[r2SCAN+rVV10] TlCs3O2 (Pmmn, #59): hole mass (along a) = 1.5 m_e, hole mass (along c) = 3.4 m_e, hole mass (along b) = 20 m_e
[r2SCAN+rVV10] C11H10N2O4 (P-1, #2): hole mass (at 5° from a) = 2.6 m_e, hole mass (at 11° from the normal to the ab plane) = 17 m_e, hole mass (at 10° from the normal to the ac plane) = 26 m_e